Simulation summary

PBEsol ΔSCF on r2SCAN+rVV10 geometries gives a C atom (bonded to 3 H and C; one of 2 alike) of intact adsorbed AlMe2(OiPr) on SiO2(101) (α-cristobalite, single SiOH: 4.9 nm⁻²) (areal coverage of 0.61 per square nanometer) (remark: its lab check passed, but had no case like this) a core-level C 1s binding energy (from the vacuum level of the adsorbate-free surface, calibrated to one measured line) of 290.04 eV.